Calculated properties

With DFT (r2SCAN), we obtain for an In dopant on a Sn site in ZnSnBi₂ (I4̄2d) (1 of 8 replaced) a substitution energy of -0.17 eV.